Calculated properties

Formula & Case & Method & Remark & Result \\
\hline
wz-AlN:Mg,Sn with 16.7% Mg and 16.7% Sn as percentages of all cation sites & zero stress, one Al32Mg8Sn8N48 special quasirandom structure (SQS) & HSE06 & this method missed its lab check & calculated band gap E_g (counting any defect levels) 2.77 eV \\
N-substituted o-ZrO2 (Pca2₁, polar) with N on 3.12% of anion sites and compensating vacancies on 1.56% of O sites & (001) film, biaxial misfit strain 0%, Zr32O61N2 computational cell & r2SCAN & not checked against measurements & calculated band gap E_g (counting any defect levels) 3.73 eV \\
vacancy-compensated antipolar Pbca-Hf0.5Zr0.5O2 (3.12 cation% Gd, 3.12 cation% Ga, 1.56% of O sites vacant) & zero stress, one Hf15Zr15GdGaO63 special quasirandom structure (SQS) & HSE06 on r²SCAN+rVV10 geometries & not checked against measurements; 4f levels left out & calculated band gap E_g (counting any defect levels) 5.34 eV \\
yttrium- and phosphorus-doped TiO2 anatase (1 Y and 1 P in place of titanium in 8 formula units) & lowest in energy of the arrangements tried, relaxed to σ_ij = 0, Cm space group & DD-PBE0 on r²SCAN+rVV10 geometries & not checked against measurements; the anatase cell is partly reconstructed & calculated band gap E_g 3.84 eV \\
Nd-substituted rutile TiO2 (12-f.u. supercell, 2 Nd_Ti, 1 oxygen vacancy) & space group P1, fully optimized lattice, most stable atomic arrangement found & DD-PBE0 on r²SCAN+rVV10 geometries & not checked against measurements; the rutile cell is partly reconstructed; the rutile cell can't hold a distortion that may lower it; 4f levels left out & calculated band gap E_g 3.82 eV \\
Cr-substituted Pbca ZrO2 (antipolar orthorhombic), Cr/(all cations) = 12.5%, compensating O vacancy site fraction = 3.12% & zero stress, one Zr28Cr4O62 special quasirandom structure (SQS) & LDA & not checked against measurements & calculated band gap E_g (counting any defect levels) 1.20 eV \\
wz-AlN:Zn,Hf with 8.33% Zn and 8.33% Hf as percentages of all cation sites & film orientation (0001), -2% biaxial strain, Al40Zn4Hf4N48 simulation cell, one quasi-random structure & HSE06 on r²SCAN+rVV10 geometries & this method missed its lab check & calculated band gap E_g (counting any defect levels) 3.76 eV \\
monoclinic (P21/c) ZrO2 with Y on 3.12% of the cation sites, Sc on 3.12% of the cation sites and compensating vacancies on 1.56% of the O sites & stress-free, one quasi-random Zr30YScO63 cell & LDA & not checked against measurements & calculated band gap E_g (counting any defect levels) 3.52 eV \\
ZB Al0.67Sc0.33N containing 4.17% gadolinium (cation basis) & zero stress, one Al30Sc16Gd2N48 special quasirandom structure (SQS) & r2SCAN & the same calculation in HSE06 missed its lab check; 4f levels left out & calculated band gap E_g (counting any defect levels) 3.03 eV \\
w-Ga0.75Sc0.25N:La with La at 12.5% of cation sites & fully relaxed, one Ga30Sc12La6N48 SQS, uniform switching through the layered hexagonal (P6_3/mmc) structure & HSE06 on r²SCAN+rVV10 geometries & - & calculated band gap E_g (at the transition state) 2.34 eV \\
polar o-HfO2 co-doped on the cation sublattice with Lu (3.12%) and Nb (3.12%) & zero stress, one Hf30LuNbO64 special quasirandom structure (SQS) & HSE06 on r²SCAN+rVV10 geometries & not checked against measurements & calculated band gap E_g (counting any defect levels) 4.63 eV \\
P42/nmc tetragonal Hf0.5Zr0.5O2, Sc on 6.25% of cation sites, compensating O vacancies on 1.56% of O sites & -1% biaxial strain relative to the polar phase's (111) plane, lowest-energy orientation for this phase, one Hf15Zr15Sc2O63 SQS cell & HSE06 on r²SCAN+rVV10 geometries & not checked against measurements & calculated band gap E_g (counting any defect levels) 5.65 eV \\
Al-substituted rutile TiO2 (8-f.u. supercell, 2 Al_Ti, 1 oxygen vacancy) & lowest arrangement found, (101) film strained 50% of the way to the lattice of SnO2, space group P1 & HSE06 on r²SCAN+rVV10 geometries & not checked against measurements & calculated band gap E_g 3.77 eV \\
Ca-doped rocksalt GaN with 12.5% cation substitution and charge-compensating vacancies on 4.17% of the nitrogen sites & zero stress, one Ga42Ca6N46 special quasirandom structure (SQS) & PBEsol & the same calculation in HSE06 missed its lab check & calculated band gap E_g (counting any defect levels) 0.99 eV \\
t-Hf0.5Zr0.5O2 (space group P42/nmc) with 6.25% Ge on cation sites and 1.56% uncompensated V_O per O site & zero stress, one Hf15Zr15Ge2O63 special quasirandom structure (SQS) & HSE06 on r²SCAN+rVV10 geometries & not checked against measurements; the tetragonal cell is distorted, and is tetragonal only on average & calculated band gap E_g (counting any defect levels) 3.98 eV \\
yttrium-doped Hf0.5Zr0.5O2 in the polar Pca2_1 phase, Y on 6.25% of cation sites with compensating V_O on 1.56% of O sites & (111) layer, +2% biaxial strain, one quasi-random Hf15Zr15Y2O63 structure, lowest polarization-inversion path found with no constraint on the path, 32 formula units & HSE06 on r²SCAN+rVV10 geometries & - & calculated band gap E_g (at the transition state) 5.29 eV \\
polar orthorhombic (Pca21) Hf0.5Zr0.5O2 with Lu on 6.25% of the cation sites and compensating vacancies on 1.56% of the O sites & (001) film at -2% biaxial strain, one quasi-random Hf15Zr15Lu2O63 cell & HSE06 on r²SCAN+rVV10 geometries & not checked against measurements & calculated band gap E_g (counting any defect levels) 4.92 eV \\
monoclinic (P21/c) HfO2 with Ca on 3.12% of the cation sites and compensating vacancies on 1.56% of the O sites & clamped to the polar phase's (111) plane at -1% biaxial strain, in its own lowest orientation, one quasi-random Hf31CaO63 cell & LDA & not checked against measurements; the monoclinic phase is strongly distorted & calculated band gap E_g (counting any defect levels) 3.82 eV \\
(31-40) 180° domain wall in wurtzite ZnO & IDB* wall with one kink per 3.5 unit cells, moving by kink propagation, +5% biaxial strain in the basal plane & HSE06 on r²SCAN+rVV10 geometries & not checked against measurements; small changes of the gap are unreliable & calculated band gap E_g (of a single domain, on the supercell's k-mesh) 2.49 eV; calculated band gap E_g (with the walls, on the supercell's k-mesh) 2.49 eV; ΔE_v (relative to single domain) 0.01 eV; conduction band edge relative to a single domain's 0.01 eV \\
the 180° domain wall on (31-40) in wurtzite SiC & an IDB* with a kink every 3½ cells, whose step moves those kinks, at +4% biaxial strain across the polar axis & r²SCAN+rVV10 & not checked against measurements; small changes of the gap are unreliable & calculated band gap E_g (of a single domain, on the supercell's k-mesh) 2.57 eV; calculated band gap E_g (with the walls, on the supercell's k-mesh) 2.48 eV; ΔE_v (relative to single domain) 0.09 eV; conduction band edge relative to a single domain's 0.00 eV \\
magnesium-doped ZrO2 in the polar Pca2_1 phase, Mg on 3.12% of cation sites with compensating V_O on 1.56% of O sites & film orientation (111), 0% biaxial strain, Zr31MgO63 simulation cell, one quasi-random structure & r²SCAN+rVV10 & not checked against measurements & calculated band gap E_g (counting any defect levels) 4.00 eV \\
P42/nmc tetragonal ZrO2, Y on 6.25% of cation sites, compensating O vacancies on 1.56% of O sites & -3% biaxial strain relative to the polar phase's (111) plane, lowest-energy orientation for this phase, one Zr30Y2O63 SQS cell & HSE06 on r²SCAN+rVV10 geometries & not checked against measurements; the tetragonal cell is distorted, and is tetragonal only on average & calculated band gap E_g (counting any defect levels) 5.67 eV \\
P21/c Hf0.5Zr0.5O2 with 6.25% of the cations replaced by Ga and 6.25% by Ta & zero stress, one Hf14Zr14Ga2Ta2O64 special quasirandom structure (SQS) & PBEsol & not checked against measurements & calculated band gap E_g (counting any defect levels) 3.49 eV \\
ZrO2:Gd (12.5 cat%) in the monoclinic P21/c phase with compensating V_O on 3.12% of sites & -2% biaxial strain relative to the polar phase's (001) plane, lowest-energy orientation for this phase, one Zr28Gd4O62 SQS cell & PBEsol & not checked against measurements; 4f levels left out & calculated band gap E_g (counting any defect levels) 3.59 eV \\
polar orthorhombic (Pca21) ZrO2 with Mn on 9.38% of the cation sites and compensating vacancies on 4.69% of the O sites & stress-free, one quasi-random Zr29Mn3O61 cell, lowest unconstrained path found for polarization reversal in 32 formula units & HSE06 on r²SCAN+rVV10 geometries & a more distorted form of the stress-free polar phase is lower & calculated band gap E_g (at the transition state) 3.21 eV \\
monoclinic (P21/c) ZrO2 with Al on 6.25% of the cation sites, Gd on 6.25% of the cation sites and compensating vacancies on 3.12% of the O sites & stress-free, one quasi-random Zr28Al2Gd2O62 cell & HSE06 & not checked against measurements; 4f levels left out & calculated band gap E_g (counting any defect levels) 5.14 eV \\
zinc-blende-type AlN alloyed with Hf, with cation-site fractions of 12.5% Hf and 4.17% compensating vacancies & zero stress, one Al40Hf6N48 special quasirandom structure (SQS) & HSE06 on r²SCAN+rVV10 geometries & this method missed its lab check & calculated band gap E_g (counting any defect levels) 2.86 eV \\
layered hexagonal (held flat) AlN with Gd on 16.7% of the cation sites & clamped to the wurtzite phase's (0001) plane at +3% biaxial strain, one quasi-random Al40Gd8N48 cell & HSE06 on r²SCAN+rVV10 geometries & this method missed its lab check; 4f levels left out & calculated band gap E_g (counting any defect levels) 2.91 eV \\
4H hexagonal LaInO3 & stress-free, space group P31c & HSE06 on r²SCAN+rVV10 geometries & not checked against measurements; the 4H hexagonal cell is probably only metastable; the 4H hexagonal cell's phonons weren't tested & calculated band gap E_g 4.47 eV \\
Mg-substituted Pbca Hf0.5Zr0.5O2 (antipolar orthorhombic), Mg/(all cations) = 3.12%, compensating O vacancy site fraction = 1.56% & -1% biaxial strain relative to the polar phase's (111) plane, lowest-energy orientation for this phase, one Zr16Hf15MgO63 SQS cell & PBEsol & not checked against measurements & calculated band gap E_g (counting any defect levels) 3.84 eV \\
3-layer stack of GaS in AbbA CaaC AbbA stacking & stacking sequence read from the bottom up, capital letters denote anions & rev-vdW-DF2 with spin-orbit coupling & not checked against measurements & calculated band gap E_g 1.85 eV \\
TiO2 in the rutile structure with Ge occupying 1 of the Ti sites in 8 formula units & C2/m, cell relaxed at zero pressure & DD-PBE0 on r²SCAN+rVV10 geometries & not checked against measurements & calculated band gap E_g 3.13 eV \\